Calculated properties

* AbA/BaB/AbA-stacked 3-layer WSe₂, stacking notation starts at the bottom, capitals mark anions: DFT (LDA) (remark: not checked against measurements) mean electrostatic potential at layer 2's atoms minus layer 1's (from the bottom) 13.2 mV, mean electrostatic potential at layer 3's atoms minus layer 2's (from the bottom) -13.2 mV
* a 5-layer stack of WS2 in AbA BcB CaC AcA CaC stacking, sites lettered from the bottom, anions in capitals: rev-vdW-DF2 (remark: not checked against measurements) mean electrostatic potential at layer 2's atoms minus layer 1's (from the bottom) -52.3 mV, mean electrostatic potential at layer 3's atoms minus layer 2's (from the bottom) -61.2 mV, mean electrostatic potential at layer 4's atoms minus layer 3's (from the bottom) -0.9 mV, mean electrostatic potential at layer 5's atoms minus layer 4's (from the bottom) -8.1 mV
* 5-layer stack of BN in Ab Bc Cb Bc Cb stacking, stacking notation starts at the bottom, capitals mark anions: rev-vdW-DF2 (remark: not checked against measurements) mean electrostatic potential at layer 2's atoms minus layer 1's (from the bottom) 161.0 mV, mean electrostatic potential at layer 3's atoms minus layer 2's (from the bottom) 6.1 mV, mean electrostatic potential at layer 4's atoms minus layer 3's (from the bottom) -1.4 mV, mean electrostatic potential at layer 5's atoms minus layer 4's (from the bottom) -28.6 mV
* 3-layer stack of H-MoTe2 in AbA CaC AcA stacking, stacking notation starts at the bottom, capitals mark anions: r2SCAN+rVV10 (remark: not checked against measurements) mean electrostatic potential at layer 2's atoms minus layer 1's (from the bottom) 56.1 mV, electron transfer upward from layer 1 to layer 2 -1.66 ×10¹² cm⁻², mean electrostatic potential at layer 3's atoms minus layer 2's (from the bottom) -5.2 mV, electron transfer upward from layer 2 to layer 3 0.10 ×10¹² cm⁻²
* a 4-layer stack of MoS2 in AbA CaC AbA BcB stacking, sites lettered from the bottom, anions in capitals: optB86b-vdW (remark: not checked against measurements) mean electrostatic potential at layer 2's atoms minus layer 1's (from the bottom) 65.5 mV, mean electrostatic potential at layer 3's atoms minus layer 2's (from the bottom) -58.4 mV, mean electrostatic potential at layer 4's atoms minus layer 3's (from the bottom) -66.7 mV